| formula | case | functional | remark | result |
|---|---|---|---|---|
| reaction Ru(acac)* + O* → Ru* + CH3C(O)2CHC(CH3)O* on Ru(10-15) | acac: acetylacetonate | rev-vdW-DF2 | a much lower path may exist | Ru-C distance in the transition state (breaking bond) 4.04 Å; C-O distance in the transition state (forming bond) 1.91 Å; magnitude of the transition state's imaginary frequency (rigid slab) 359 cm-1; net Bader charge on the adsorbate in the transition state -1.51 e; zero-point correction to the forward barrier 0.00 eV |
| surface reaction Ru(cyclo[CH$_2$CHCHCHCHCH])(ads) → Ru(ads) + cyclo[CH$_2$CHCHCHCHCH](ads) on RuAl(100) (Al termination) | - | rev-vdW-DF2 | DFT didn't follow the whole path | Ru-C distance in the transition state (breaking bond) 3.21 Å; magnitude of the transition state's imaginary frequency (rigid slab) 76 cm-1; net Bader charge on the adsorbate in the transition state -3.37 e; zero-point correction to the forward barrier -0.08 eV |